CFe3Sn (space group Pm-3m, No. 221), As_Sn defect, 1 in 8 by r²SCAN => D(E) averaged from about 0.4 eV below to about 0.4 eV above E_F 0.816 states/eV per atom
PdNi3GeSi3 (space group R3), Au substituting for Pd, 1 in 4 by HSE => D(E) averaged from about 0.4 eV below to about 0.4 eV above E_F 0.291 states/eV per atom